monoclinic AsGaAl2N4 (#6) by HSE06@PBE → calculated E_gap 0.97 eV